Computed values

Compound; System; Method; Shortest Si–O bond distance to the departing ligand in the reactant [angstrom]; max. Si-O bond length, leaving ligand in reactant [angstrom]; Total WMBO to the leaving ligand; Relaxed stretching force constant of the bond being broken [N/m]; q_Bader(leaving ligand) in the reactant [e]; ΔE_elec for dissociation into unrelaxed fragments [kJ/mol]
the gas-phase reaction Si(NMe2)3(acac) → Si(NMe2)3 + acac; acac: acetylacetonato; PBE0-D3(BJ); 1.676; 5.540; 0.66; 352; -0.85; 473